First-principles data

At the r²SCAN+rVV10 level, CsIrO2 (R-3m) shows a formation energy per atom of -1.02 eV/atom.
According to DFT (PBE), cubic Laves phase LaOs2 (no spin) has a formation energy per atom of -0.01 eV/atom.
According to r²SCAN+U, CrVMo2O6 (R-3) has a formation energy per atom of -2.18 eV/atom.
At the r2SCAN meta-GGA level, Eu3LiN2 (P-3m1) shows a formation energy per atom of -0.87 eV/atom.
At the r2SCAN meta-GGA level, Ca4InLaMg4 (P4/m) shows a formation energy per atom of -0.20 eV/atom.
At the r²SCAN+D4 level, Br4Cl2CuNb (P1) shows a formation energy per atom of -1.02 eV/atom.
According to r²SCAN+U+rVV10, Br4CuTi (P21) has a formation energy per atom of -1.02 eV/atom.
According to r2SCAN meta-GGA, Au2LuSi2Y (P-6m2) has a formation energy per atom of -0.87 eV/atom.